Computed values

Compound	Symmetry	Theory	Magnetic moment [μB per atom]
La2Ga6AlB	P-3m1	DFT (r2SCAN)	0.00